Computed values

crystal  system  method  remark  ¹⁷O Fermi contact term [MHz]  ¹⁷O hyperfine principal value (smallest in magnitude) [MHz]  principal value of A(¹⁷O) with the second-largest magnitude [MHz]  largest-magnitude principal component of the oxygen-17 hyperfine interaction [MHz]
a-InGaZnO (In:Ga:Zn = 1:4:1)  O atom (neighbours Ga at 1.98 Å (which has 5 O), In at 2.10 Å (5 O), Ga at 2.13 Å (4 O), In at 2.15 Å (6 O); 2.5 Å from the defect) at an O vacancy holding two H (charge +1; as H2; the missing O was bonded to 1 In and 2 Ga; nearest metals Ga at 2.1 Å, In at 2.5 Å, Ga at 2.6 Å, Ga at 2.9 Å and Ga at 3.4 Å)  HSE06 on r²SCAN geometries  not checked against measurements; a learned potential made the glass; this form is never the stable one in HSE06  -29.1  -23.0  -23.1  -41.3
amorphous indium gallium oxide with an atomic In:Ga ratio of 1:1  O atom (neighbours Ga at 1.89 Å (which has 4 O), Ga at 1.95 Å (4 O), Ga at 2.00 Å (5 O); 2.4 Å from the defect) at an O vacancy holding two H (charge +1; as H2; the missing O was bonded to 3 Ga; nearest metals Ga at 1.8 Å, Ga at 2.2 Å, Ga at 2.3 Å, Ga at 3.3 Å and In at 3.4 Å)  r2SCAN  not checked against measurements; a learned potential made the glass; it may ionize in a larger cell; this form is never the stable one in HSE06  -54.0  -48.4  -48.5  -65.1
a-InGaZnO (In:Ga:Zn = 1:1:2)  O atom (neighbours Zn at 1.95 Å (which has 5 O), Zn at 1.98 Å (4 O), In at 2.13 Å (4 O), Zn at 2.13 Å (4 O); 3.34 Å from the defect) at an O vacancy (charge +1; the missing O was bonded to 2 In and 2 Zn; nearest metals Zn at 1.9 Å, In at 2.0 Å, In at 2.5 Å, Zn at 3.0 Å and Ga at 3.4 Å)  r2SCAN  not checked against measurements; a learned potential made the glass; this form is never the stable one in HSE06  -47.3  -34.5  -34.6  -72.6
amorphous indium gallium oxide with an atomic In:Ga ratio of 1:5  O atom (neighbours Ga at 1.77 Å (which has 3 O), Ga at 1.79 Å (4 O); 3.15 Å from the defect) at an O vacancy (charge +1; the missing O was bonded to 1 In and 2 Ga; nearest metals Ga at 1.5 Å, Ga at 2.0 Å, In at 2.5 Å, Ga at 3.3 Å and Ga at 3.6 Å)  HSE06 on r²SCAN geometries  not checked against measurements; a learned potential made the glass; this form is never the stable one in HSE06  -20.4  -9.3  -10.1  -41.7
a-InGaZnO (In:Ga:Zn = 4:2:3)  O atom (neighbours Zn at 1.98 Å (which has 4 O), In at 2.06 Å (4 O), In at 2.18 Å (6 O), In at 2.20 Å (6 O); 3.22 Å from the defect) at an O vacancy (charge +1; the missing O was bonded to 3 In and 1 Zn; nearest metals Zn at 2.0 Å, In at 2.1 Å, In at 2.5 Å, In at 3.0 Å and Zn at 3.6 Å)  r2SCAN  not checked against measurements; a learned potential made the glass; it may ionize in a larger cell; this form is never the stable one in HSE06  -34.3  -27.6  -27.9  -47.3
low-density a-InGaZnO4 (ρ = 5.24 g/cm³)  O atom (neighbours Ga at 1.79 Å (which has 4 O), Ga at 1.82 Å (3 O), Zn at 1.96 Å (4 O); 2.84 Å from the defect) at an O vacancy (charge +1; the missing O was bonded to 1 Ga and 2 Zn; nearest metals Ga at 1.9 Å, Zn at 2.3 Å, Zn at 2.3 Å, Zn at 3.1 Å and In at 3.7 Å)  HSE06 on r²SCAN geometries  not checked against measurements; a learned potential made the glass; this form is never the stable one in HSE06  -66.5  -56.2  -56.7  -86.5
a-InGaZnO (In:Ga:Zn = 1:3:6)  O atom (neighbours Ga at 1.88 Å (which has 3 O), Zn at 2.07 Å (4 O), Zn at 2.08 Å (4 O), In at 2.20 Å (5 O); 2.66 Å from the defect) at an O vacancy (charge +1; the missing O was bonded to 1 In, 1 Ga and 2 Zn; nearest metals Ga at 1.8 Å, In at 2.0 Å, Zn at 2.1 Å, Zn at 2.1 Å and Zn at 3.5 Å)  LAK on r²SCAN geometries  not checked against measurements; a learned potential made the glass; this form is never the stable one in HSE06  -74.4  -63.5  -63.7  -96.1
amorphous indium zinc oxide with an atomic In:Zn ratio of 1:5  O atom (neighbours Zn at 1.99 Å (which has 4 O), Zn at 2.06 Å (5 O), In at 2.10 Å (5 O), In at 2.19 Å (4 O); 3.26 Å from the defect) at an O vacancy (charge +1; the missing O was bonded to 2 In and 2 Zn; nearest metals In at 2.0 Å, Zn at 2.1 Å, In at 2.5 Å, Zn at 2.6 Å and Zn at 3.4 Å)  r2SCAN  not checked against measurements; a learned potential made the glass; it may ionize in a larger cell; this form is never the stable one in HSE06  -85.0  -75.0  -75.0  -104
amorphous indium zinc oxide with an atomic In:Zn ratio of 1:3  O atom (neighbours Zn at 1.95 Å (which has 4 O), Zn at 1.99 Å (5 O), Zn at 2.05 Å (4 O), In at 2.31 Å (5 O); H at 2.22 Å; 2.22 Å from the defect) at interstitial H (charge 0; as H on metal; nearest metals Zn at 1.8 Å, Zn at 2.0 Å, In at 2.3 Å, In at 3.0 Å and Zn at 3.1 Å)  HSE06 on r²SCAN geometries  a learned potential made the glass; the structure isn't a minimum in HSE06; this form is never the stable one in HSE06  -45.0  -17.0  -18.0  -99.0
a-InGaZnO (In:Ga:Zn = 1:3:2)  O atom (neighbours Ga at 1.89 Å (which has 4 O), Ga at 1.95 Å (3 O), In at 2.24 Å (6 O), In at 2.32 Å (6 O); 3.28 Å from the defect) at an O vacancy holding one H (charge 0; as H on metal; the missing O was bonded to 2 Ga and 1 Zn; nearest metals Ga at 1.7 Å, Zn at 1.9 Å, Ga at 1.9 Å, Ga at 2.9 Å and Zn at 3.5 Å)  LAK on r²SCAN geometries  not checked against measurements; a learned potential made the glass; this form is never the stable one in HSE06  -72.7  -61.2  -61.4  -95.5
amorphous indium gallium oxide with an atomic In:Ga ratio of 1:2  O atom (neighbours Ga at 1.83 Å (which has 4 O), In at 2.09 Å (4 O), Ga at 2.11 Å (5 O); 2.02 Å from the defect) at an O vacancy (charge +1; the missing O was bonded to 1 In and 2 Ga; nearest metals In at 1.9 Å, Ga at 1.9 Å, Ga at 2.3 Å, Ga at 3.1 Å and Ga at 3.7 Å)  r2SCAN  not checked against measurements; a learned potential made the glass; this form is never the stable one in HSE06  -62.0  -50.2  -50.8  -85.2
amorphous In-Ga-Zn oxide (In:Ga:Zn = 1:2:1)  O atom (neighbours Zn at 1.93 Å (which has 4 O), Ga at 1.99 Å (5 O), In at 2.15 Å (5 O), In at 2.21 Å (4 O); 3.57 Å from the defect) at an O vacancy holding one H (charge 0; as H on metal; the missing O was bonded to 1 In and 2 Ga; nearest metals Ga at 1.9 Å, In at 2.6 Å, Ga at 2.7 Å, In at 3.0 Å and In at 3.6 Å)  HSE06 on r²SCAN geometries  not checked against measurements; a learned potential made the glass; this form is never the stable one in HSE06  -57.7  -46.9  -47.2  -79.0
amorphous gallium zinc oxide with an atomic Ga:Zn ratio of 2:1  O atom (neighbours Ga at 1.80 Å (which has 4 O), Zn at 1.86 Å (3 O), Zn at 1.91 Å (4 O); 2.9 Å from the defect) at interstitial H (charge 0; as H on metal; nearest metals Zn at 1.7 Å, Zn at 2.8 Å, Ga at 3.2 Å, Ga at 3.3 Å and Ga at 3.4 Å)  LAK on r²SCAN geometries  a learned potential made the glass; this form is never the stable one in HSE06  -9.4  0.1  -0.5  -27.8
a-InGaZnO (In:Ga:Zn = 2:3:1)  O atom (neighbours Ga at 1.85 Å (which has 4 O), Zn at 2.05 Å (5 O), In at 2.24 Å (6 O); 3.04 Å from the defect) at an O vacancy (charge +1; the missing O was bonded to 1 In and 2 Ga; nearest metals Ga at 1.7 Å, In at 2.1 Å, Ga at 2.3 Å, Ga at 3.2 Å and Ga at 3.7 Å)  HSE06 on r²SCAN geometries  not checked against measurements; a learned potential made the glass; this form is never the stable one in HSE06  -53.5  -45.0  -45.2  -70.4
a-InGaZnO (In:Ga:Zn = 5:1:6)  O atom (neighbours Ga at 1.82 Å (which has 3 O), Zn at 1.94 Å (4 O), Zn at 1.96 Å (4 O); 3.13 Å from the defect) at an O vacancy holding one H (charge 0; as H on metal; the missing O was bonded to 3 In and 1 Ga; nearest metals In at 2.2 Å, Ga at 2.5 Å, In at 2.7 Å, In at 2.9 Å and Zn at 3.4 Å)  HSE06 on r²SCAN geometries  not checked against measurements; a learned potential made the glass; it may ionize in a larger cell; this form is never the stable one in HSE06  -66.5  -52.8  -53.5  -93.3
amorphous In-Ga-Zn oxide (In:Ga:Zn = 3:1:2)  O atom (neighbours Ga at 1.85 Å (which has 3 O), Zn at 1.99 Å (4 O), In at 2.22 Å (6 O); 2.9 Å from the defect) at an O vacancy holding one H (charge 0; as H on metal; the missing O was bonded to 3 In and 1 Ga; nearest metals Zn at 1.7 Å, Ga at 1.8 Å, In at 2.5 Å, Zn at 2.9 Å and Zn at 3.5 Å)  LAK on r²SCAN geometries  not checked against measurements; a learned potential made the glass; this form is never the stable one in HSE06  -53.0  -42.6  -43.0  -73.4
amorphous gallium zinc oxide with an atomic Ga:Zn ratio of 1:5  O atom (neighbours Ga at 1.87 Å (which has 4 O), Zn at 1.90 Å (3 O), Zn at 2.01 Å (5 O), Zn at 2.20 Å (5 O); 3.04 Å from the defect) at an O vacancy (charge +1; the missing O was bonded to 4 Zn; nearest metals Zn at 1.8 Å, Zn at 1.9 Å, Zn at 2.0 Å, Zn at 2.4 Å and Zn at 3.1 Å)  HSE06 on r²SCAN geometries  not checked against measurements; a learned potential made the glass; this form is never the stable one in HSE06  -34.7  -24.8  -25.2  -54.2
a-InGaZnO (In:Ga:Zn = 2:1:1)  O atom (neighbours Ga at 1.88 Å (which has 4 O), In at 2.11 Å (6 O), In at 2.12 Å (6 O); 2.48 Å from the defect) at an O vacancy (charge +1; the missing O was bonded to 1 In, 2 Ga and 1 Zn; nearest metals Ga at 1.8 Å, Ga at 1.9 Å, In at 2.2 Å, Zn at 2.2 Å and In at 3.7 Å)  r2SCAN  not checked against measurements; a learned potential made the glass; this form is never the stable one in HSE06  -64.1  -51.7  -52.1  -88.3
amorphous In-Zn oxide (In:Zn = 1:2)  O atom (neighbours Zn at 1.98 Å (which has 4 O), In at 2.11 Å (6 O), In at 2.13 Å (4 O), Zn at 2.26 Å (5 O); 2.56 Å from the defect) at an O vacancy (charge +1; the missing O was bonded to 4 In; nearest metals In at 1.9 Å, In at 2.0 Å, In at 2.5 Å, Zn at 2.9 Å and In at 3.0 Å)  LAK on r²SCAN geometries  not checked against measurements; a learned potential made the glass; it may ionize in a larger cell; this form is never the stable one in HSE06  -68.9  -57.8  -58.3  -90.6
amorphous Ga2O3  O atom (neighbours Ga at 1.89 Å (which has 3 O), Ga at 1.91 Å (5 O), Ga at 2.22 Å (5 O), Ga at 2.32 Å (5 O); 3.08 Å from the defect) at an O vacancy holding one H (charge 0; as H on metal; the missing O was bonded to 3 Ga; nearest metals Ga at 1.7 Å, Ga at 1.8 Å, Ga at 2.1 Å, Ga at 3.4 Å and Ga at 3.4 Å)  LAK on r²SCAN geometries  not checked against measurements; a learned potential made the glass; this form is never the stable one in HSE06  -41.1  -27.2  -27.5  -68.7
a-InGaZnO (In:Ga:Zn = 3:1:1)  O atom (neighbours Ga at 1.89 Å (which has 5 O), Ga at 1.93 Å (5 O), In at 2.33 Å (4 O), In at 2.35 Å (6 O); 3.44 Å from the defect) at an O vacancy (charge +1; the missing O was bonded to 4 In; nearest metals In at 2.2 Å, In at 2.2 Å, In at 2.3 Å, In at 2.3 Å and Ga at 3.8 Å)  HSE06 on r²SCAN geometries  not checked against measurements; a learned potential made the glass; it may ionize in a larger cell; this form is never the stable one in HSE06  -39.5  -32.8  -32.9  -52.9
amorphous In-Ga-Zn oxide (In:Ga:Zn = 5:1:3)  O atom (neighbours In at 2.15 Å (which has 5 O), In at 2.18 Å (5 O), Zn at 2.21 Å (5 O), In at 2.32 Å (5 O), In at 2.58 Å (6 O); 2.78 Å from the defect) at an O vacancy (charge +1; the missing O was bonded to 2 In and 2 Zn; nearest metals Zn at 1.7 Å, In at 2.1 Å, In at 2.2 Å, Zn at 2.9 Å and Zn at 3.4 Å)  LAK on r²SCAN geometries  not checked against measurements; a learned potential made the glass; the structure isn't a minimum in HSE06; it may ionize in a larger cell; this form is never the stable one in HSE06  -47.7  -38.2  -38.5  -66.5
a-InGaZnO (In:Ga:Zn = 2:1:2)  O atom (neighbours Ga at 1.96 Å (which has 5 O), Zn at 2.10 Å (5 O), In at 2.13 Å (5 O), Ga at 2.20 Å (4 O); 1.94 Å from the defect) at an O vacancy (charge +1; the missing O was bonded to 1 In and 2 Ga; nearest metals Ga at 1.7 Å, Ga at 1.9 Å, In at 2.6 Å, Ga at 3.1 Å and Zn at 3.4 Å)  HSE06 on r²SCAN geometries  not checked against measurements; a learned potential made the glass; this form is never the stable one in HSE06  -38.8  -29.1  -29.2  -58.0
amorphous gallium zinc oxide with an atomic Ga:Zn ratio of 1:1  O atom (neighbours Ga at 1.86 Å (which has 4 O), Ga at 1.88 Å (4 O), Zn at 2.12 Å (5 O); H at 2.27 Å; 2.27 Å from the defect) at interstitial H (charge 0; as H on metal; nearest metals Zn at 1.8 Å, Zn at 1.9 Å, Ga at 2.5 Å, Ga at 3.2 Å and Zn at 3.5 Å)  LAK on r²SCAN geometries  a learned potential made the glass; the structure isn't a minimum in HSE06; this form is never the stable one in HSE06  -28.3  -12.1  -12.6  -60.1
a-InGaZnO (In:Ga:Zn = 4:1:1)  O atom (neighbours Zn at 2.08 Å (which has 4 O), In at 2.11 Å (6 O), In at 2.16 Å (5 O), Zn at 2.38 Å (5 O); 2.33 Å from the defect) at interstitial H (charge 0; as H on metal; nearest metals Zn at 1.7 Å, In at 2.5 Å, In at 2.7 Å, Zn at 2.9 Å and In at 3.1 Å)  HSE06 on r²SCAN geometries  a learned potential made the glass; the structure isn't a minimum in HSE06; this form is never the stable one in HSE06  -40.0  -13.0  -13.0  -96.0
amorphous In-Ga-Zn oxide (In:Ga:Zn = 10:1:1)  O atom (neighbours Ga at 1.85 Å (which has 4 O), Zn at 2.17 Å (5 O), In at 2.18 Å (5 O); H at 2.24 Å; 2.24 Å from the defect) at interstitial H (charge 0; as H on metal; nearest metals Zn at 1.8 Å, In at 2.4 Å, Ga at 2.7 Å, In at 3.0 Å and Ga at 3.1 Å)  HSE06 on r²SCAN geometries  a learned potential made the glass; this form is never the stable one in HSE06  -45.0  -15.0  -15.0  -105
amorphous indium gallium oxide with an atomic In:Ga ratio of 3:1  O atom (neighbours Ga at 1.84 Å (which has 3 O), Ga at 1.91 Å (4 O), In at 2.27 Å (6 O); 2.16 Å from the defect) at an O vacancy (charge +1; the missing O was bonded to 1 In and 2 Ga; nearest metals Ga at 1.7 Å, Ga at 2.2 Å, In at 2.2 Å, In at 3.2 Å and Ga at 3.2 Å)  r2SCAN  not checked against measurements; a learned potential made the glass; this form is never the stable one in HSE06  -54.5  -41.7  -42.2  -79.7